DFT results

Task: estimate the r2SCAN+rVV10 result for polar orthorhombic (Pca21) ZrO₂ with La on 12.5% of the cation sites and compensating vacancies on 3.12% of the O sites (epitaxially strained to the (111) plane of the polar phase at 0% biaxial strain, in its own lowest-energy orientation, single Zr₂₈La₄O₆₂ SQS) (remark: the best-oriented polar phase is strongly distorted).
Answer: mean Bader charge of La 2.15 e, mean Bader charge of Zr 2.68 e and mean Bader charge of O -1.35 e